Simulation summary

HSE06+rVV10 on r²SCAN+rVV10 geometries run on one Ir atom adsorbed on 2% biaxially tensile-strained free-standing pristine monolayer 1H-WSe2 (remark: the same calculation in r2SCAN+rVV10 missed its lab check) finished: E_ads at the most favorable site, referenced to the isolated atom, positive for binding = 3.80 eV
r²SCAN+rVV10 run on single Pb atom on freestanding 1T-ZrS2 monolayer with two S vacancies at nearest sites on opposite faces (remark: this method missed its lab check; the empty opening is metastable) finished: E_ads at the most favorable site, referenced to the isolated atom, positive for binding = 2.79 eV, most favorable site energy measured from bulk lead = 0.32 eV, ΔE at the most stable site, relative to an adatom on the defect-free sheet = -0.46 eV
r²SCAN+rVV10 run on single Nb atom on freestanding 1H-WS2 monolayer with an S divacancy formed by removing the top and bottom S atoms of one column (remark: this method missed its lab check) finished: E_ads at the most favorable site, referenced to the isolated atom, positive for binding = 4.90 eV, energy at the penetration transition state, referenced to the free atom = -0.74 eV, most favorable site energy measured from bulk niobium = 1.87 eV, energy relative to bulk Nb at the transition state for passing through = 6.02 eV, ΔE at the most stable site, relative to an adatom on the defect-free sheet = -2.83 eV, transition-state energy of through-layer migration, adatom on the pristine layer as reference = 1.33 eV
rev-vdW-DF2 on r²SCAN+rVV10 geometries run on single Bi atom on freestanding 1T-ZrS2 monolayer with two S vacancies at nearest sites on opposite faces (remark: the same calculation in r2SCAN+rVV10 missed its lab check; may not be converged; the empty opening is metastable) finished: E_ads at the most favorable site, referenced to the isolated atom, positive for binding = 3.32 eV, energy at the penetration transition state, referenced to the free atom = -1.67 eV, ΔE at the most stable site, relative to an adatom on the defect-free sheet = -2.29 eV, transition-state energy of through-layer migration, adatom on the pristine layer as reference = -0.64 eV
RPBE on r²SCAN+rVV10 geometries run on one Ir atom on free-standing monolayer 1T-PtSe2 with two Se vacancies, one in each face and as close as they can be (remark: the same calculation in r2SCAN+rVV10 missed its lab check; a lower state that displaces an atom of the sheet isn't counted) finished: E_ads at the most favorable site, referenced to the isolated atom, positive for binding = 4.57 eV, ΔE at the most stable site, relative to an adatom on the defect-free sheet = -1.42 eV
RPBE on r²SCAN+rVV10 geometries run on one Mn atom on free-standing monolayer h-BN with a six-atom hole (one ring) whose 6 rim atoms each carry one H (remark: the same calculation in r2SCAN+rVV10 missed its lab check) finished: E_ads at the most favorable site, referenced to the isolated atom, positive for binding = -0.09 eV, energy at the penetration transition state, referenced to the free atom = 1.39 eV, ΔE at the most stable site, relative to an adatom on the defect-free sheet = 0.01 eV, transition-state energy of through-layer migration, adatom on the pristine layer as reference = 1.32 eV
rev-vdW-DF2 on r²SCAN+rVV10 geometries run on Ag single atom on pristine 1H-phase MoS2 monolayer, free-standing (remark: the same calculation in r2SCAN+rVV10 missed its lab check) finished: E_ads at the most favorable site, referenced to the isolated atom, positive for binding = 0.71 eV, energy at the penetration transition state, referenced to the free atom = 5.70 eV
rev-vdW-DF2 on r²SCAN+rVV10 geometries run on free-standing monolayer 1T-PtSe2 with one Pt vacancy and one adsorbed Mo atom (remark: the same calculation in r2SCAN+rVV10 missed its lab check; a much deeper state that heals the lattice may be missing; a lower state that displaces an atom of the sheet isn't counted) finished: E_ads at the most favorable site, referenced to the isolated atom, positive for binding = 6.32 eV, ΔE at the most stable site, relative to an adatom on the defect-free sheet = -4.42 eV